Calculated properties

compound  space group  theory  V/N [Å³ per atom]
tetragonal SrNiC  P4/nmm, No. 129  r2SCAN+rVV10  18